First-principles data

Compound & System & Theory & Remark & Electron-impact ionization rate coefficient (Maxwellian electrons, kT = 2 eV) [m³/s] & Electron-impact ionization rate coefficient (Maxwellian electrons, kT = 3 eV) [m³/s] & Electron-impact ionization rate coefficient (Maxwellian electrons, kT = 5 eV) [m³/s] & Electron-impact ionization rate coefficient (Maxwellian electrons, kT = 10 eV) [m³/s] \\
\hline
gaseous SiMe2(OH)2 & name: dihydroxydimethylsilane & binary-encounter-Bethe (BEB) theory on Hartree-Fock orbitals with an ωB97M-V threshold & not checked against measurements & 1.3e-16 & 1.4e-15 & 1.1e-14 & 6.9e-14 \\